Simulation summary

HSE run on amorphous TiO2, H on O's site, mean over sites, Fermi level at the valence band's top, against H2 molecules and O2 molecules (remark: this method failed its lab check; a learned potential made the glass; the carrier often lies away from the defect) finished: formation energy (charge -1) = 7.56 eV